Formula & Space group & Case & Functional & Result \\
\hline
trigonal GaAl$_2$As$_3$ & P3m1, no. 156 & (0001) plane strained biaxially by +1.2% & DFT (r2SCAN) & calculated band gap 1.45 eV \\
trigonal LaScAg$_2$Cd$_2$As$_4$ & P3m1, no. 156 & - & PET-OMAD-S (machine-learned potential) & minimum optical phonon frequency ω$_{min}$ at the Γ point (imaginary modes negative) 14.74 1/cm \\
monoclinic Ru$_5$NiSi$_6$ & C2/m, no. 12 & - & DFT-PBEsol & mass density 8.318 g/cm³; mean nearest-neighbor separation 2.480 Å; lattice parameter a 12.24 Å; cell length b 4.110 Å; c 7.074 Å; conventional unit-cell parameter β 124.7 degrees \\
monoclinic FeSbTe & P2$_1$/c, no. 14 & - & hybrid DFT (HSE06) & calculated band gap 0.81 eV \\